{"formula": "tetragonal ScNiC", "sg": "P4_2/mmc", "xc": "r2SCAN+rVV10", "width of the hyperbolic energy window [eV]": 0.16, "chroma in the L*a*b* color space": 2, "CIELAB lightness": 73, "CIE a*": 2, "yellowness (b*)": 1, "minimum plasma energy over polarizations [eV]": 0.85}